Calculated properties

crystal	space group	case	functional	remark	result
Ni3Ag3Sn2	R-3m	(11-20) surface plane, slab thickness = 10.9 Å	hybrid DFT (HSE06)	-	density of states N(E) averaged over approximately EF ± 0.2 eV 0.338 states/eV per atom
RaWF6	R-3m	(11-20) surface plane, slab thickness = 3.8 Å	N12	doubtful: it includes the strain energy of another functional's geometry	surface energy σ 0.15 J m⁻²
Nb2IrS6	C2/m	-	vdW-DF	-	calculated energy gap 0.00 eV
AgCdHgBSe4	I-4	-	DFT (LDA)	-	heat of formation -0.20 eV/atom
Hg2Zn2SeTe3	R3m	As substituting for Se, 1 in 4	r2SCAN+SOC	doubtful: it includes the strain energy of another functional's geometry	ΔE_sub 1.27 eV
SrCaSn	F-43m	(110) surface plane, slab thickness = 10.9 Å	DFT (r2SCAN)	-	electron affinity χ 2.60 eV
Y4Ni2Ru2Ga	Cm	-	MACE-MPA-0 (machine-learned potential)	-	transverse elastic wave velocity in the polycrystal 2.256 km s⁻¹; Debye temperature from elastic constants 275.7 K
Y10In3Te3	P-62m	neutral antisite indium on the yttrium sublattice (next to 2 In, 3 Te and 10 Y), 32 atoms per supercell	hybrid DFT (HSE06)	-	density of states N(E) averaged over approximately EF ± 0.4 eV 0.570 states/eV per atom
Ba4InO	-	(001) film, about 9 Å thick (on the ordered crystal's own axes)	mBEEF	-	density of states N(E) averaged over approximately EF ± 0.2 eV 1.080 states/eV per atom
ordered InGa0.5Al0.5O3	R-3	-	hybrid DFT (HSE06)	-	me* 0.27 m_e
Sn4PbSe5S	C2/m	-	optB88-vdW	doubtful: it includes the strain energy of another functional's geometry	heat of formation -0.47 eV/atom
Hf2TaRh3Zn6	Cmm2	-	DFT (PBEsol)	-	K0 143 GPa
Ni2ZrGe2	P4/nmm	(100) surface, 3.8 Å film	DFT (LDA)	doubtful: it includes the strain energy of another functional's geometry	surface energy σ 1.65 J m⁻²
full-Heusler Co2FeAl	-	silver at the iron position, 1 out of 8	DFT (r2SCAN)	-	density of states N(E) averaged over approximately EF ± 0.4 eV 0.395 states/eV per atom; spin polarization near EF -11.55 %; total spin magnetic moment of the cell 38.96 Bohr magnetons; largest local magnetic moment (spin contribution) 2.983 Bohr magnetons
Zr4MnRh3	P4/mmm	(110) surface plane, slab thickness = 11.4 Å	MACE-MPA-0 (machine-learned potential)	-	surface energy σ 1.55 J m⁻²
Mg5P8	C2/m	sodium at the magnesium position (site 3 of 3), 1 out of 20	DFT (r2SCAN)	-	calculated largest gap near EF 0.896 eV; calculated occupied-unoccupied gap 0.000 eV